DFT results

We ran r2SCAN on Hf$_6$GeAs$_3$P$_2$ (C2/m) and found that its calculated E$_{gap}$ is 0.0 eV. We ran r2SCAN on Ta3Mo3B4 (Amm2) and found that its single-crystal elastic constant C11 is 523 GPa, its single-crystal elastic constant C12 is 175 GPa, its single-crystal elastic constant C13 is 181 GPa, its single-crystal elastic constant C22 is 546 GPa, its single-crystal elastic constant C23 is 180 GPa and its single-crystal elastic constant C33 is 542 GPa.